First-principles data

| formula | symmetry | case | theory | remark | result |
|---|---|---|---|---|---|
| ordered Si<sub>0.375</sub>Ge<sub>0.625</sub> | Pmm2 | - | GFN1-xTB (tight binding) | - | volume 23.4 A^3/atom |
| FeSi-type ruthenium monosilicide | P2<sub>1</sub>3 | - | AM05 | - | G<sub>VRH</sub> 118.6 GPa; isotropic Young's modulus in the Voigt–Reuss–Hill (VRH) scheme 305.4 GPa; c<sub>11</sub> 357.5 GPa; c<sub>12</sub> 180.7 GPa; c<sub>44</sub> 144.4 GPa |
| indium gallium aluminum oxide In<sub>2</sub>GaAlO<sub>6</sub> | P-6m2 | +2% uniaxial strain along [0001] | PBE | - | lattice parameter a 3.306 Å; cell parameter along the c axis 12.35 Å; crystallographic density D<sub>x</sub> 6.001 g/cc; mean NN distance 1.996 Å; minimum first-shell distance around In 2.208 Å; longest center-to-vertex distance in the In coordination polyhedron 2.208 Å |
| Hf<sub>3</sub>TiSSe<sub>7</sub> | - | 2D slab | BLYP | - | ionization energy 5.12 eV |
| manganese cobalt nitride Mn<sub>5</sub>Co<sub>3</sub>N<sub>2</sub> | Pmm2 | - | AM05 | doubtful | computed band gap 0.00 eV |
| MgCdSSe | P3m1 | - | LDA | - | E<sub>form</sub> -0.99 eV per atom |
| cubic lead titanium oxide | - | - | BLYP | - | relative total energy (R3m phase taken as zero) 21.14 meV/atom |
| strontium zirconium lead oxide Sr<sub>2</sub>ZrPbO<sub>6</sub> | Fm-3m | - | MACE-MPA-0 (machine-learned potential) | - | G<sub>VRH</sub> 65.93 GPa; isotropic Young's modulus in the Voigt–Reuss–Hill (VRH) scheme 170.7 GPa; c<sub>11</sub> 259.1 GPa; c<sub>12</sub> 78.17 GPa; c<sub>44</sub> 53.25 GPa; ν (Hill average) 0.294 |